Computed values

crystal	symmetry	method	result
KBe2B2O4(BO3)	Pmn2_1	r²SCAN	E_form -2.69 eV/atom
ScZr2Sn	Cmcm	r²SCAN	elastic stiffness constant C11 115 GPa; elastic stiffness constant C12 48.1 GPa; elastic stiffness constant C13 69.5 GPa; elastic stiffness constant C22 188 GPa; elastic stiffness constant C23 46.3 GPa; elastic stiffness constant C33 117 GPa
La2MnAl3	P6_3/mmc	r²SCAN	V/N 22.4 Å3/atom
Sc8Zr4In	C2/m	r²SCAN	theoretical electronic band gap 0.00 eV
YSc6Mg	P-6m2	r²SCAN	absorption cross section per unit volume of a small sphere in water from 400 to 700 nm 20 μm²/μm³; absorption cross section per unit volume of a small sphere in water from 700 to 1350 nm 5.8 μm²/μm³
La3Pd2ZnIn3	P-62m	r²SCAN	V/N 24.3 Å3/atom
EuSnP	P4/nmm	r2SCAN+rVV10	maximum ρλ over the transport axes 29.1 ×10⁻¹⁶ Ω m²; degree of transport spin polarisation -29 %
Hg2CdF8	P-1	r2SCAN+rVV10	magnetic moment per atom 0.00 μ_B/atom
W3MoSe4S4	P-6m2	r2SCAN+SOC	energy separation of the spin-split valence bands 440 meV; conduction-band spin splitting 3 meV
La5Ni2Au2	Cmce	r²SCAN	La 5d partial density of states at the Fermi level per eV per La atom 1.19; La 4f partial density of states at the Fermi level per eV per La atom 0.12; Ni 3d partial density of states at the Fermi level per eV per Ni atom 0.29; Au 5d partial density of states at the Fermi level per eV per Au atom 0.096
Li3ErSb2	P-3m1	r²SCAN	NN Li–Sb separation 2.71 Å; nearest-neighbour Li–Li distance 2.81 Å; NN Er–Sb separation 3.14 Å
CaMg3Pt	P21/m	r²SCAN	optical dielectric constant (real part, 633 nm) -13; dielectric loss factor ε″ at 633 nm wavelength 9.8